formula, space group, system, theory, result, lab value
tetragonal HgPbSe₂, #99, at a pressure of 2 GPa, rVV10, mass per unit volume 8.608 g/cc; ⟨dNN⟩ 2.844 Å, -
hexagonal magnesium monosulfide (MgS), #186, -, PBE, mass per unit volume 2.030 g/cc; ⟨dNN⟩ 2.463 Å; unit cell dimension a 4.036 Å; unit-cell parameter c 13.07 Å; mean bond length between the Mg site and its 4 nearest neighbours 2.465 Å, "MgS (cubic, Fm-3m): density = 2.68 g/cm³ (theoretical density)"
orthorhombic Ba₂InSbS₅, #36, -, PBEsol, mass per unit volume 4.736 g/cc; ⟨dNN⟩ 2.644 Å; unit cell dimension a 4.124 Å; cell length b 18.12 Å; unit-cell parameter c 12.60 Å; average first-shell bond length around the S site 2.625 Å, -
Sn2SSe, R-3m, -, PBEsol, mass per unit volume 5.797 g/cc; ⟨dNN⟩ 2.917 Å; unit cell dimension a 4.135 Å; unit-cell parameter c 80.90 Å; mean bond length between the Sn site and its 6 nearest neighbours 2.923 Å, -
zinc-blende SiGe, #216, (001) in-plane biaxial strain of +0.8%, PBEsol, mass per unit volume 3.899 g/cc; ⟨dNN⟩ 2.406 Å; min. Ge–1NN distance 2.406 Å; largest Ge–ligand distance in the first coordination shell 2.406 Å; lattice strain Δd/d0 of the (001) planes -0.607 %, -
L12-ordered CuAu₃, -, -, PBE, mass per unit volume 16.19 g/cc; ⟨dNN⟩ 2.874 Å; unit cell dimension a 4.064 Å; mean bond length between the Cu site and its 12 nearest neighbours 2.874 Å, a = 3.985 Å (cP4)
rhombohedral Mn₃SnC, #166, -, PBE, mass per unit volume 8.117 g/cc; ⟨dNN⟩ 2.115 Å; unit cell dimension a 5.442 Å; unit-cell parameter c 7.072 Å; mean bond length between the C site and its 6 nearest neighbours 1.964 Å, -
Sc2AlP3, P-6m2, -, r2SCAN, mass per unit volume 3.168 g/cc; ⟨dNN⟩ 2.624 Å; unit cell dimension a 3.681 Å; unit-cell parameter c 9.374 Å; mean bond length between the Al site and its 6 nearest neighbours 2.588 Å, -